Computed values

compound; symmetry; functional; remark; result
Tl₂MoSCl₅; I4mm; r²SCAN+U+rVV10; -; energy separation to the next valence band of the same spin 0.21 eV
La₃Mg₂Pd₆; Im3̄m; DFT (r2SCAN); -; calculated band gap Eg 0.0 eV
BaTiV2O8; P-3m1; DFT (r2SCAN); -; "nearest-neighbour bond length d(V–O) 1.65 Å; nearest-neighbour bond length d(Ti–O) 1.94 Å; nearest-neighbour bond length d(Ba–O) 2.82 Å"
TiRuPtAl; I4̄m2; DFT (r2SCAN); -; formation energy from the elements -1.0 eV/atom
Ce₃Tb₅N₈; R3̄m; hybrid DFT (HSE06); 4f levels left out; calculated band gap Eg 0.0 eV
Y₃Mg₃Rh₂Ga; P6̄2m; DFT (r2SCAN); -; "imaginary dielectric function ε2 (interband only) at 3 eV 12; imaginary dielectric function ε2 (interband only) at 5 eV 5.1"
Cs₆VAs₄; P6₃mc; r²SCAN+rVV10; -; "nearest-neighbour bond length d(V–As) 2.35 Å; nearest-neighbour bond length d(Cs–As) 3.56 Å"
HfTiCSb; P3̄m1; DFT (r2SCAN); -; "average QTAIM atomic volume of Hf 13.2 Å3; average QTAIM atomic volume of Ti 9.9 Å3; average QTAIM atomic volume of C 14.5 Å3; average QTAIM atomic volume of Sb 26.9 Å3"
Pr₃Al₄Si₆; P3̄m1; DFT (r2SCAN); -; mean imaginary part of the interband dielectric function from 800 to 2500 nm 23
gamma-germanium monotelluride; -; r²SCAN+rVV10; -; "4s-projected electron count per Ge site in the occupied bands 1.9; barycentre of the filled part of the Ge 4s band referenced to the valence band edge Ev -7.65 eV; 4p-projected electron count per Ge site in the occupied bands 2.2; 5s-projected electron count per Te site in the occupied bands 1.8; barycentre of the filled part of the Te 5s band referenced to the valence band edge Ev -11.60 eV; 5p-projected electron count per Te site in the occupied bands 4.1"
RhGeS; P2₁; DFT (r2SCAN); -; "mean Bader effective charge QB of Rh -0.04 e; mean Bader effective charge QB of Ge 0.59 e; mean Bader effective charge QB of S -0.55 e"
CaIr12B6; R-3m; DFT (r2SCAN); -; "Ca 3d partial density of states at the Fermi level per eV per Ca atom 0.17; Ir 5d partial density of states at the Fermi level per eV per Ir atom 0.91; B 2p partial density of states at the Fermi level per eV per B atom 0.10"
HfNiIrAl; F4̄3m; DFT (r2SCAN); metallic, and in good metals electrons carry most of the heat; "Pugh ratio (K/G) 2.79; longitudinal elastic wave velocity (vl) 4.84 km/s; transverse sound velocity 2.38 km/s; average acoustic velocity 2.68 km/s; Debye temperature 324 K; minimum lattice contribution to the thermal conductivity 0.88 W/(m K)"
rhombohedral lacunar spinel GaMo₄Se₈; -; DFT (r2SCAN); -; "4s-projected electron count per Ga site in the occupied bands 1.1; barycentre of the filled part of the Ga 4s band referenced to the valence band edge Ev -7.66 eV; 4p-projected electron count per Ga site in the occupied bands 1.7; 4d-projected electron count per Mo site in the occupied bands 5.2; barycentre of the filled part of the Mo 4d band referenced to the valence band edge Ev -2.42 eV; 4p-projected electron count per Se site in the occupied bands 4.3"
La₂Ir₃AuSb₄; P4̄m2; DFT (r2SCAN); -; bulk resistivity times mean free path along the axis where the product is largest 56.8 ×10⁻¹⁶ Ω m²
NaPTeO₅; P1̄; DFT (r2SCAN); -; "electron effective mass at 17° from [110] 1.1 m_0; electron effective mass at 13° from [101] 1.5 m_0; electron effective mass at 4° from [011] 2.9 m_0"